DFT results

r2SCAN+rVV10 run on silicon carbide (110) [F4̄3m] covered by cubic ruthenium aluminide (110) finished: shortest nearest-neighbour distance across the interface = 2.18 Å, interfacial dipole shift = -0.57 eV
r2SCAN run on nickel/c-BN (001) Schottky contact finished: interfacial energy = 4.35 J/m^2